{"compound": "HgZn5S3Se3", "space_group": "No. 156", "method": "HSE06", "formation energy [eV per atom]": -0.79}
{"compound": "Be2Mg2STe3", "space_group": "P-4m2", "method": "HSE06", "formation energy [eV per atom]": -0.76}
{"compound": "RbGaH", "space_group": "No. 166", "method": "r²SCAN", "remark": "doubtful", "mean distance to the nearest neighbour [Å]": 2.077}
{"compound": "CoRuPd4Al6", "space_group": "I4/mmm", "method": "r²SCAN", "remark": "doubtful: the cell and its end members may not have kept one structure", "energy of mixing from CoPd2Al3 and RuPd2Al3 in the P4/mmm structure [meV/atom]": 8.351}
{"compound": "AsNS2F6", "space_group": "No. 12", "system": "under 1.5 GPa", "method": "r2SCAN+rVV10", "computed smallest direct gap [eV]": 2.488}
{"compound": "RbTlCuAuI4", "space_group": "No. 5", "system": "-1% uniaxial strain parallel to [100]", "method": "HSE12s", "energy relative to the unstrained cell [meV/atom]": 0.169, "uniaxial stress, positive in tension [GPa]": -0.134}
{"compound": "Rb2ZnSiTe4", "space_group": "I-42m", "method": "PBEsol", "elastic constant C13 [GPa]": 8.27, "elastic constant C33 [GPa]": 55.69, "elastic constant C44 [GPa]": 8.82, "Poisson's ratio (Hill average)": 0.270, "longitudinal speed of sound in a polycrystal [km/s]": 2.614, "transverse speed of sound in a polycrystal [km/s]": 1.467}
{"compound": "Li3Ag3Sb2O8", "space_group": "No. 146", "method": "MACE-MPA-0 (machine-learned potential)", "remark": "doubtful: the cell and its end members may not have kept one structure", "energy of mixing from Ag3SbO4 and Li3SbO4 in the P-43n structure [meV/atom]": 25.55}